Computed values

formula  space group  method  bulk modulus K [GPa]
Y₆Si₃TeS₂  #12  MACE-MPA-0 (machine-learned potential)  72